{"compound": "freestanding Hf0.5Zr0.5O2 membrane with (001) faces and 6 cation layers, derived from the polar oIII polymorph (Pca2_1)", "system": "polar axis c, Hf and Zr in alternate planes, 1×2 cell, with 2 × (OH⁻ added on the positive face and H⁺ added on the negative face), doped with 1 La for Hf and 1 interstitial H per 53 Å² cell, dopants in the middle layers", "method": "r2SCAN on r2SCAN+rVV10 geometries", "remark": "not checked against measurements; includes a lasting rearrangement of the host", "dopant solution energy (H2O and hexagonal La2O3 consumed, monoclinic HfO2 formed) [eV per La]": 0.084}
{"compound": "freestanding ZrO2 membrane with (100) faces and 6 cation layers, derived from the polar oIII polymorph (Pca2_1)", "system": "polar axis c, 1×2 cell, bare, doped with 1 La for Zr and 1 interstitial H per 51 Å² cell, dopants in the middle layers", "method": "r2SCAN on r2SCAN+rVV10 geometries", "remark": "not checked against measurements", "dopant solution energy (H2O and hexagonal La2O3 consumed, monoclinic ZrO2 formed) [eV per La]": 0.580, "abs. change in face-to-face E_vac offset (doped vs. undoped) [eV]": 0.15}
{"compound": "freestanding HfO2 membrane with (-111) faces and 6 cation layers, derived from the monoclinic P21/c polymorph", "system": "bare slab, 2 La_Hf + 1 V_O per 44 Å² cell, La in the topmost cation layer", "method": "PBEsol on r2SCAN+rVV10 geometries", "remark": "not checked against measurements", "solution energy E_sol of La from hexagonal La2O3, with release of monoclinic HfO2 [eV per La]": -0.533, "ΔE_vac(doped) − ΔE_vac(undoped) with ΔE_vac taken as dopant-side face minus far face [eV]": -1.61}